{"compound": "Ta2Ni3", "space_group": "P4/nmm", "system": "-0.5% biaxial strain in the (001) plane", "method": "SevenNet-l3i5 (machine-learned potential)", "V/N [Å^3/atom]": 13.6}